With EAM (force field), we obtain for cubic MoNiCuAl in F-43m a volume per atom of 14 A^3/atom.